Compound & Space group & Functional & Result \\
\hline
orthorhombic tantala & #55 & DFT-r2SCAN & elastic constant (C44) 30.2 GPa; elastic constant (C55) 7.1 GPa; elastic constant (C66) 31.8 GPa \\
orthorhombic Mo$_{3}$NaO$_{10}$Rb & #62 & DFT-r2SCAN & elastic constant (C44) 20.9 GPa; elastic constant (C55) 18.7 GPa; elastic constant (C66) 13.9 GPa \\
triclinic Au$_{3}$Cu$_{4}$Zn$_{2}$ & #2 & DFT-r2SCAN & elastic constant (C45) -5.5 GPa; elastic constant (C46) 14.1 GPa; elastic constant (C56) -1.0 GPa \\
hexagonal Al$_{3}$Pd$_{2}$PtZr$_{3}$ & #189 & DFT-r2SCAN & elastic constant (C11) 239 GPa; elastic constant (C12) 91.7 GPa; elastic constant (C13) 131 GPa; elastic constant (C33) 185 GPa; elastic constant (C44) 84.5 GPa \\
trigonal ordered Hg$_{0.2}$Cd$_{0.8}$Se & #156 & r²SCAN+rVV10 & elastic constant (C11) 72.8 GPa; elastic constant (C12) 47.4 GPa; elastic constant (C13) 40.0 GPa; elastic constant (C33) 83.0 GPa; elastic constant (C44) 11.6 GPa; elastic constant (C14) 0.1 GPa \\
NbMnFeSn & F-43m & DFT-r2SCAN & elastic constant (C11) 197 GPa; elastic constant (C12) 104 GPa; elastic constant (C44) 96.8 GPa \\
tetragonal ordered Nb$_{2}$Ga$_{0.5}$Al$_{0.5}$ & #124 & DFT-r2SCAN & elastic constant (C11) 276 GPa; elastic constant (C12) 122 GPa; elastic constant (C13) 112 GPa; elastic constant (C33) 300 GPa; elastic constant (C44) 132 GPa; elastic constant (C66) 105 GPa \\
Ga4Sn & C2/m & DFT-r2SCAN & elastic constant (C11) 83.5 GPa; elastic constant (C12) 48.7 GPa; elastic constant (C13) 43.7 GPa; elastic constant (C22) 74.9 GPa; elastic constant (C23) 43.4 GPa; elastic constant (C33) 60.2 GPa \\